[r²SCAN+rVV10] LaMgInBi₃ in P2₁/m: average partial charge on lanthanum by Bader partitioning = 1.49 e, average partial charge on magnesium by Bader partitioning = 1.52 e, average partial charge on indium by Bader partitioning = 0.12 e, average partial charge on bismuth by Bader partitioning = -1.05 e
[r2SCAN] Cs₂(H₃PO₄)(SeO₄) in P2₁/c: average partial charge on cesium by Bader partitioning = 0.92 e, average partial charge on hydrogen by Bader partitioning = 0.67 e, average partial charge on phosphorus by Bader partitioning = 3.87 e, average partial charge on selenium by Bader partitioning = 2.95 e, average partial charge on oxygen by Bader partitioning = -1.33 e
[r²SCAN + spin-orbit coupling] Fr₂NbOCl₅ in I4mm: electronic band gap at the r2SCAN+SOC level = 2.36 eV
[r²SCAN+rVV10] Re₂Sb₄O₁₃ in P1̄: average partial charge on rhenium by Bader partitioning = 2.92 e, average partial charge on antimony by Bader partitioning = 2.05 e, average partial charge on oxygen by Bader partitioning = -1.08 e
[r2SCAN] ZnScAlS₄ in Imma: EFG tensor eigenvalue Vzz for Zn = 0.41 ×10²¹ V/m², EFG asymmetry parameter η at the Zn site = 0.04, absolute value of eQV_zz/h at the zinc nucleus = 1.20 MHz, highest nuclear quadrupole resonance frequency of zinc = 0.360 MHz, EFG tensor eigenvalue Vzz for Sc = 0.94 ×10²¹ V/m², EFG asymmetry parameter η at the Sc site = 0.65
[r²SCAN+rVV10] ordered InBr₀.₈Cl₀.₂ in R3̄m: EFG tensor eigenvalue Vzz for Cl = -0.86 ×10²¹ V/m², EFG asymmetry parameter η at the Cl site = 0.00, absolute value of eQV_zz/h at the chlorine nucleus = 1.70 MHz, highest nuclear quadrupole resonance frequency of chlorine = 0.849 MHz
[r2SCAN] Yb₂AlGe₃ in Pnma: E_form = -0.65 eV per atom
[r²SCAN+rVV10] RbInCl2F2 in P4/mmm: absolute value of eQV_zz/h at the indium nucleus = 57.4 MHz, highest nuclear quadrupole resonance frequency of indium = 9.57 MHz, EFG tensor eigenvalue Vzz for Cl = 10.8 ×10²¹ V/m², EFG asymmetry parameter η at the Cl site = 0.00, absolute value of eQV_zz/h at the chlorine nucleus = 21.4 MHz, highest nuclear quadrupole resonance frequency of chlorine = 10.7 MHz
[r²SCAN+U] Cu₃Mg₃(AsO₄)₄ in P2₁/c: volume = 12.0 A^3/atom
[r2SCAN] MgZr2Pt9 in P4/mmm: ratio of absorption cross-section to particle volume for a small sphere suspended in water at wavelengths of 400 to 700 nm = 7.8 μm²/μm³, ratio of absorption cross-section to particle volume for a small sphere suspended in water at wavelengths of 700 to 1350 nm = 2.8 μm²/μm³
[r²SCAN+U+rVV10] Li₂MnI₄ in I4̄2m: n(Mn 3d) per atom summed over filled states = 5.3, normalized first moment of the occupied Mn 3d projected density of states about the VBM = -3.51 eV, n(I 5p) per atom summed over filled states = 5.6, normalized first moment of the occupied I 5p projected density of states about the VBM = -1.40 eV
[r2SCAN] Ba₂GaSn₂ in Amm2: bandwidth of hyperbolic dispersion = 0.00 eV, average interband dielectric loss factor ε″ over the 800–2500 nm band = 18
[r2SCAN] TiMnCo₂Pt₂Al₂ in P4̄m2: Im ε_inter at ħω = 3 eV = 19, Im ε_inter at ħω = 5 eV = 8.9
[r2SCAN] YPd₄As₂ in P4₂/mnm: ratio of absorption cross-section to particle volume for a small sphere suspended in water at wavelengths of 400 to 700 nm = 23 μm²/μm³, ratio of absorption cross-section to particle volume for a small sphere suspended in water at wavelengths of 700 to 1350 nm = 5.8 μm²/μm³
[r2SCAN] BaAg₄Al₄ in P4₂/nmc: R at λ = 450 nm = 60 %, R at λ = 550 nm = 61 %, R at λ = 633 nm = 61 %, R at λ = 650 nm = 61 %
[r2SCAN] Nb₆MnAl₂ in P6̄2m: density of states at the Fermi level = 0.75 per eV per atom